Computed values

Formula, Symmetry, System, Theory, Remark, Result
Ta3W4Cr, P4/mmm, "Mn substituting for Cr, 1 in 4", DFT-r2SCAN, -, density of states within about 0.4 eV of the Fermi level 0.528 states/eV per atom
SnFe3Ge, -, "film, in (10-11) orientation,, around 8 Å in thickness, indices relative to the ordered structure's axes, outermost Fe exchanged for Os", DFT-HSE06, doubtful, work function 4.81 eV
tetragonal Al11Hf5, "P4mm, no. 99", -, DFT-HSE06, -, density of states within about 0.4 eV of the Fermi level 0.297 states/eV per atom
Hf3Ti2Se9Te, P3m1, -, rVV10, -, density of states within about 0.4 eV of the Fermi level 0.278 states/eV per atom
rhombohedral ScYN2, "R3m, no. 160", "neutral N interstitial, 48-atom simulation cell", DFT-HSE06, doubtful: the result may have an error that comes from the set-up or the analysis, largest spin moment on one atom 0.179 μB
tetragonal ZnAgGd2, "P4/mmm, no. 123", "(110) slab, 5.1-Å-thick slab", CHGNet 0.3.0 (machine-learned potential), -, surface energy 0.57 J/m2
tetragonal PtTa, "P4/mmm, no. 123", "(110) slab, 13.8-Å-thick slab", DFT (LDA), -, work function 4.41 eV
YNbSi, P4/nmm, "(001) surface, 15.4 Å film", SCAN+rVV10, -, work function 2.57 eV
monoclinic ordered GaSe0.75S0.25, "Cm, no. 8", "2D slab, number of layers: 2", r²SCAN+D3(BJ), doubtful, hole mass (harmonic mean over directions) 3.600 m_e
PtZn3, Pm-3m, "neutral Zn vacancy, 32-atom cell, Zn-rich", DFT-HSE06, doubtful: it includes the strain energy of another functional's geometry, formation energy 0.80 eV
rhombohedral ordered Mg1.5Cd0.5Pt3Si, "R3m, no. 160", -, SevenNet-0 (machine-learned potential), -, formation energy -0.76 eV/atom
monoclinic ZnCd5Se4Te2, "Cm, no. 8", "neutral Cd vacancy (site 5 of 5), 36-atom simulation cell", mBEEF, -, theoretical widest gap near the Fermi level 1.235 eV; theoretical gap between filled and empty levels 0.000 eV
Mg6Pd2Cu, P-3m1, "(11-20) surface, 9.1 Å film", DFT-r2SCAN, -, work function 3.92 eV
CrB-type NiB, -, "Br on the B site, substituted fraction x = 1/12", HISS, -, density of states within about 0.4 eV of the Fermi level 0.213 states/eV per atom
hexagonal Cu2Ni7, "P-62m, no. 189", -, DFT-PBEsol, -, density of states within about 0.4 eV of the Fermi level 1.496 states/eV per atom; spin polarisation near the Fermi level -56.93 %; largest spin moment on one atom 0.691 μB
AlGa2Ta, -, "film, in (100) orientation,, approximately 11 Å in thickness, {110}-oriented in the parent tetragonal frame, cadmium in place of the outermost aluminum", HISS, -, density of states within about 0.2 eV of the Fermi level 0.355 states/eV per atom
cubic Co2Rh, "Fd-3m, no. 227", "neutral Rh vacancy, 24-atom simulation cell", DFT-HSE06, -, density of states within about 0.4 eV of the Fermi level 0.372 states/eV per atom; spin polarisation near the Fermi level -44.88 %; net spin moment of the cell 37.04 μB; largest spin moment on one atom 2.182 μB
B2 PdCu, Pm-3m, "Si substituting for Cu, 1 in 16", DFT-PBEsol, -, substitution energy -2.78 eV
Mg2PtSn, P4/mmm, "(110) surface, 6.6 Å film", DFT-HSE06, -, theoretical band gap 0.00 eV
tetragonal VHf2C3, "I4/mmm, no. 139", "(110) slab, 9.0-Å-thick slab", r²SCAN+SOC, -, density of states within about 0.2 eV of the Fermi level 0.281 states/eV per atom
Bi3Sb9Se10Cl2Te6, P1, middle pair, HSE06+D3(BJ), doubtful: it includes the strain energy of another functional's geometry, interaction energy of the pair (negative for attraction) -0.091 eV
orthorhombic NiZr2Si3, "Fmmm, no. 69", "neutral Si vacancy (site 2 of 2), supercell size: 24 atoms, reference: pure elements", DFT-r2SCAN, -, formation energy 1.95 eV
tetragonal ordered BaAu3Si0.5Ge0.5, "P4mm, no. 99", -, PET-MAD-S 1.6 (machine-learned potential), -, volume 23.3 Å³/atom
hexagonal LaBr3, -, "I on the Br site, substituted fraction x = 1/18", MACE-MPA-0+D3(BJ) (machine-learned potential), -, substitution energy 0.67 eV